{"compound": "chromium vanadate-III", "method": "r2SCAN+U", "isochoric specific heat at 298 K [J/(g K)]": 0.629}